Calculated properties

Calculations on W2Re2S7Se (Pm) with r²SCAN+D3(BJ) yield a mean distance from the Re site to its 6 nearest neighbours of 2.413 Å.
Calculations on TaWReP<sub>3</sub> (tantalum tungsten rhenium phosphide) (Cm) with DFT (r2SCAN) yield a mean distance from the Re site to its 6 nearest neighbours of 2.463 Å.
With rev-vdW-DF2, we obtain for SnReSe4 (P2/m) a mean distance from the Re site to its 6 nearest neighbours of 2.529 Å.
Calculations on Re<sub>4</sub>S<sub>3</sub>Se<sub>4</sub>Te (Pm) with rev-vdW-DF2 yield a mean distance from the Re site to its 6 nearest neighbours of 2.531 Å.
Calculations on SnReS2Se2 (P2/m) with rev-vdW-DF2 yield a mean distance from the Re site to its 6 nearest neighbours of 2.438 Å.
Calculations on Re4SSe5Te2 (Pm) with PBE+D3(BJ) yield a mean distance from the Re site to its 6 nearest neighbours of 2.573 Å.
With rev-vdW-DF2, we obtain for WReTe<sub>4</sub> (tungsten rhenium telluride) (Cm) a mean distance from the Re site to its 6 nearest neighbours of 2.725 Å.
Calculations on Re<sub>3</sub>S<sub>3</sub>Se<sub>5</sub>W (Pm) with PBE+D3(BJ) yield a mean distance from the Re site to its 6 nearest neighbours of 2.478 Å.
With PBE+D3(BJ), we obtain for ReMo3S4Se4 (Pm) a mean distance from the Re site to its 6 nearest neighbours of 2.448 Å.
Calculations on Re<sub>4</sub>S<sub>3</sub>Se<sub>5</sub> (Cm) with r²SCAN+D3(BJ) yield a mean distance from the Re site to its 6 nearest neighbours of 2.475 Å.